Simulation summary

Within LDA on r²SCAN+rVV10 geometries, a substrate-free brookite-type TiO2 film ((010) orientation, 6 cation layers) (hkl in the 9.2 × 5.4 × 5.1 Å cell setting, 2 HF/47 Å² adsorbed on each face) (remark: not checked against measurements; these methods wrongly put other TiO2 phases below rutile) is found to have a total energy referenced to the bulk P42/mnm rutile phase and isolated HF molecules (T = 0 K) of -25.2 meV per cation and an E_bulk(parent crystal) − E_bulk(rutile, P42/mnm) of -31.7 meV per cation.